With PET-OMat-S (machine-learned potential), we obtain for HgPdZrMg (No. 216) (remark: without LO-TO splitting) a highest optical phonon frequency at Γ of 223 1/cm.

With DFT-LDA, we obtain for Co$_{2}$Fe$_{2}$Si (No. 166) (remark: without LO-TO splitting) a highest optical phonon frequency at Γ of 373 1/cm.

With DFT (PBEsol), we obtain for Pb$_{7}$S$_{5}$Se$_{2}$ (No. 12) (remark: without LO-TO splitting) a highest optical phonon frequency at Γ of 221 1/cm.

With DFT (PBEsol), we obtain for AlIr$_{2}$Pt$_{3}$ (No. 65) (remark: without LO-TO splitting) a highest optical phonon frequency at Γ of 310 1/cm.

With DFT-LDA, we obtain for TaLiO$_{2}$ (No. 194) (remark: without LO-TO splitting) a highest optical phonon frequency at Γ of 693 1/cm.

With GAM, we obtain for ZnHg$_{5}$S$_{4}$Te$_{2}$ (No. 156) (remark: without LO-TO splitting) a highest optical phonon frequency at Γ of 280 1/cm.

Calculations on GaPdMg (No. 107) with PET-OMat-S (machine-learned potential) (remark: without LO-TO splitting) yield a highest optical phonon frequency at Γ of 278 1/cm.

Calculations on lonsdaleite (C) (P63/mmc) with r2SCAN meta-GGA (remark: without LO-TO splitting) yield a highest optical phonon frequency at Γ of 1328 1/cm. In experiments on C (diamond, Fd-3m), the highest zone-centre phonon is 1332 cm⁻¹ (single crystal, T2g, Raman).

Calculations on Sr2BiTaO6 (Fm-3m) with MACE-MPA-0 (machine-learned potential) (remark: without LO-TO splitting) yield a highest optical phonon frequency at Γ of 791 1/cm.

With DFT (PBEsol), we obtain for orthorhombic BeSiN2 (Pna21) (-1.6% uniaxial strain along [010]) (remark: without LO-TO splitting) a highest optical phonon frequency at Γ of 938 1/cm.

With MACE-MPA-0+D3(BJ) (machine-learned potential), we obtain for BiCs$_{3}$O$_{4}$ (No. 44) (remark: without LO-TO splitting) a highest optical phonon frequency at Γ of 618 1/cm.

With DFT (PBEsol), we obtain for AgMo$_{4}$ (No. 87) (remark: without LO-TO splitting) a highest optical phonon frequency at Γ of 228 1/cm.

With r²SCAN+D3(BJ), we obtain for C$_{10}$H$_{8}$Br$_{2}$Cl$_{2}$N$_{2}$Pd (No. 2) (at 1 GPa) (remark: without LO-TO splitting) a highest optical phonon frequency at Γ of 3227 1/cm.

With MACE-MPA-0 (machine-learned potential), we obtain for AuPd$_{3}$Hf$_{4}$ (No. 6) (remark: without LO-TO splitting) a highest optical phonon frequency at Γ of 154 1/cm.

Calculations on Pd2In3Bi (Fmm2) with PET-OMat-S (machine-learned potential) (remark: without LO-TO splitting) yield a highest optical phonon frequency at Γ of 162 1/cm.

With HSE06 hybrid DFT, we obtain for Bi$_{2}$Sn$_{2}$Ca (No. 194) (remark: without LO-TO splitting) a highest optical phonon frequency at Γ of 168 1/cm.